Computed values

With PBEsol ΔSCF on r²SCAN+rVV10 geometries, we obtain for an Al atom (in C2H6Al; bonded to 2 C, and to 2 O of the surface) of reacted AlMe3 (split into C2H6Al (on O) and CH3 (on Al)) on amorphous Al2O3 with 7.2 OH per nm² (coverage 0.90 per nm²) (remark: its lab check passed, but had no case like this; one small patch, and a learned potential made the glass; the surface is metastable, as it has a lower form; its calibration, in a metal, may not carry over; other products may be lower) a core-level Al 2p3/2 binding energy (from the vacuum level of the adsorbate-free surface, calibrated to one measured line) of 78.19 eV.